DFT results

Calculations on the (1 1 0) surface plane of ScZr₅Ru₄ (P4/mmm) (thickness t = 9.2 Å) with DFT (PBEsol) yield a mean density of states in a window of roughly ±0.2 eV centred on EF of 0.913 states/eV per atom.

With SG4, we obtain for La₁₂In₃Ga (P4/mmm) a mean density of states in a window of roughly ±0.4 eV centred on EF of 1.265 states/eV per atom.

Calculations on the (0 1 0) surface plane of KTlO (C2/m) (thickness t = 3.6 Å) with hybrid DFT (HSE06) yield a CBM depth below vacuum of 2.12 eV.

With DFT (r2SCAN), we obtain for the (0 0 1) surface plane of ScAlN₂ (P4/nmm) (thickness t = 8.4 Å) a calculated bandgap of 1.20 eV.

With PET-OMat-S (machine-learned potential), we obtain for a Mo substitutional on vanadium (Mo(V)) in Ta₆VRu (I4/mmm) (site fraction 1/4) a substitutional energy of -0.46 eV.

With DFT (r2SCAN), we obtain for a neutral Sc interstitial in Y6ScInN8 (P2/m) (32-atom cell, from the pure elements) a formation energy of 5.14 eV.

With r2SCAN+D3(BJ), we obtain for a sheet of Bi2Sb4Se3Te6 (Cm) (1 layer) a CBM effective mass of 0.11 m₀.

Calculations on a B substitutional on C (BC) (site 3 of 5) in WTi₂Si₂C₅ (R3m) (site fraction 1/20) with hybrid DFT (HSE06) yield a mean density of states in a window of roughly ±0.4 eV centred on EF of 0.118 states/eV per atom.

With HSEsol, we obtain for neutral Pd on the Zn site (PdZn) (4-fold site) in Ba₂PdZn₃Ga₄ (P4̄m2) (30 atoms/cell) a mean density of states in a window of roughly ±0.4 eV centred on EF of 0.391 states/eV per atom.

Calculations on MgCd₂Zn₄S₇ (Cm) with DFT (r2SCAN) yield a lattice parameter along the a axis of 28.17 Å, a cell parameter along the b axis of 3.916 Å and a cell parameter along the c axis of 5.571 Å.

With DFT (r2SCAN), we obtain for Ta₂Ag (P1̄) a cell volume per atom of 17.9 Å³ per atom.

Calculations on a Ru substitutional on Ir (RuIr) (site 2 of 3) in Sc₃Ir₂Ni (P3̄m1) (site fraction 1/12) with hybrid DFT (HSE06) yield a mean density of states in a window of roughly ±0.4 eV centred on EF of 0.374 states/eV per atom.

With rev-vdW-DF2, we obtain for the (1 0 0) surface plane of BaCdBiF (P4/nmm) (thickness t = 4.6 Å) a CBM depth below vacuum of 3.22 eV.

Calculations on ZrPbO₄ (I4₁/a) with hybrid DFT (HSE06) yield a calculated smallest direct gap of 3.151 eV.

Calculations on a Hf substitutional on Sc (HfSc) in Sc₃MoO₆ (R3̄) (site fraction 1/12) with r2SCAN+D3(BJ)-ATM yield a total spin moment ms of the cell of 11 Bohr magnetons and a maximum local spin moment of 1.879 Bohr magnetons.

With SevenNet-0 (machine-learned potential), we obtain for CeCo₂Ge₂ (I4/mmm) a cell volume per atom of 16.5 Å³ per atom.

Calculations on Sc6NiZn5 (Cmmm) with DFT (PBEsol) yield a compression modulus of 89 GPa.

With hybrid DFT (HSE06), we obtain for Mg₂Zn₃S₂Te₃ (R3m) a cell volume per atom of 26.7 Å³ per atom.

With DFT (LDA), we obtain for a two-dimensional (2D) nanosheet of VOBr₂ (Immm) (1L) a magnetic moment per atom of 0.25 μ_B/atom.

Calculations on a two-dimensional (2D) nanosheet of Sn₂HfF₈ (C2/m) (2 layers thick) with HISS yield a calculated bandgap of 6.00 eV.

With HISS, we obtain for a Ge substitutional on C (GeC) in Si₅C (P4̄m2) (site fraction 1/8) a mean density of states in a window of roughly ±0.4 eV centred on EF of 0.005 states/eV per atom.

With DFT (LDA), we obtain for a P substitutional on Sb (PSb) (next to 3 Al and 1 Ga) in GaAl₄As₂Sb₃ (R3m) (site fraction 1/12) a calculated largest gap near EF of 0.294 eV and a calculated energy separation between the highest filled and lowest empty states of 0.294 eV.

With rev-vdW-DF2, we obtain for a B substitutional on C (BC) in MgHf₂C (R3̄m) (site fraction 1/13) (remark: doubtful: it includes the strain energy of another functional's geometry) a substitutional energy of 0.85 eV.

Calculations on Mg₈Rh₂Au (P1̄) with HSE12 yield a mean density of states in a window of roughly ±0.4 eV centred on EF of 0.271 states/eV per atom.